Computed values

Formula; Symmetry; Theory; Result
ScMg₂Al; P4mm; DFT (r2SCAN); "orientationally averaged coefficient of linear thermal expansion αL at room temperature from fully quasiharmonic r²SCAN calculations 18.8 ppm/K; fraction of the positive contribution to thermal expansion canceled by modes with negative Grüneisen parameters at room temperature (r2SCAN) 0.00 %"
FeCo; Fd3̄m; DFT (r2SCAN); "orientationally averaged coefficient of linear thermal expansion αL at room temperature from fully quasiharmonic r²SCAN calculations 9.1 ppm/K; fraction of the positive contribution to thermal expansion canceled by modes with negative Grüneisen parameters at room temperature (r2SCAN) 0.00 %"
Ho₂SeS₂; Immm; DFT (r2SCAN); "orientationally averaged coefficient of linear thermal expansion αL at room temperature from fully quasiharmonic r²SCAN calculations 7.6 ppm/K; fraction of the positive contribution to thermal expansion canceled by modes with negative Grüneisen parameters at room temperature (r2SCAN) 12 %"
Sr₂VO₄; I4/mmm; DFT (r2SCAN); "orientationally averaged coefficient of linear thermal expansion αL at room temperature from fully quasiharmonic r²SCAN calculations 13.6 ppm/K; fraction of the positive contribution to thermal expansion canceled by modes with negative Grüneisen parameters at room temperature (r2SCAN) 0.00 %; r2SCAN mismatch in mean coefficient of linear thermal expansion from 300 to 1000 K against a target of 11 × 10⁻⁶/K 3.02 ppm/K"
Sc₃AlSi₂; Cmcm; DFT (r2SCAN); "orientationally averaged coefficient of linear thermal expansion αL at room temperature from fully quasiharmonic r²SCAN calculations 9.8 ppm/K; fraction of the positive contribution to thermal expansion canceled by modes with negative Grüneisen parameters at room temperature (r2SCAN) 0.00 %"
ZrOTe; P4/nmm; r2SCAN+rVV10; "orientationally averaged coefficient of linear thermal expansion αL at room temperature from fully quasiharmonic r²SCAN calculations 12.1 ppm/K; fraction of the positive contribution to thermal expansion canceled by modes with negative Grüneisen parameters at room temperature (r2SCAN) 0.00 %; lowest principal thermal expansivity at room temperature from r²SCAN 9.0 ppm/K; maximum directional CTE α_max (r2SCAN, 300 K) 14.9 ppm/K"
CaPd2Si; Pnma; DFT (r2SCAN); "orientationally averaged coefficient of linear thermal expansion αL at room temperature from fully quasiharmonic r²SCAN calculations 14.4 ppm/K; fraction of the positive contribution to thermal expansion canceled by modes with negative Grüneisen parameters at room temperature (r2SCAN) 0.00 %"
Sc₅O₇; C2/m; DFT (r2SCAN); "orientationally averaged coefficient of linear thermal expansion αL at room temperature from fully quasiharmonic r²SCAN calculations 9.2 ppm/K; fraction of the positive contribution to thermal expansion canceled by modes with negative Grüneisen parameters at room temperature (r2SCAN) 0.00 %"
Cu₄TiTe₄; I4̄2m; DFT (r2SCAN); "orientationally averaged coefficient of linear thermal expansion αL at room temperature from fully quasiharmonic r²SCAN calculations 15.8 ppm/K; fraction of the positive contribution to thermal expansion canceled by modes with negative Grüneisen parameters at room temperature (r2SCAN) 2 %"
Ni₂ZnSi₂; P3̄m1; DFT (r2SCAN); "orientationally averaged coefficient of linear thermal expansion αL at room temperature from fully quasiharmonic r²SCAN calculations 12.2 ppm/K; fraction of the positive contribution to thermal expansion canceled by modes with negative Grüneisen parameters at room temperature (r2SCAN) 0.00 %"
LiTaTeO₆; R3; DFT (r2SCAN); "orientationally averaged coefficient of linear thermal expansion αL at room temperature from fully quasiharmonic r²SCAN calculations 8.5 ppm/K; fraction of the positive contribution to thermal expansion canceled by modes with negative Grüneisen parameters at room temperature (r2SCAN) 0.00 %; lowest principal thermal expansivity at room temperature from r²SCAN 0.7 ppm/K; maximum directional CTE α_max (r2SCAN, 300 K) 12.1 ppm/K"